First-principles data

| Compound | Symmetry | Functional | Formation energy per atom [eV/atom] |
|---|---|---|---|
| C7NBrF4 | Pna21 | r2SCAN+rVV10 | -0.44 |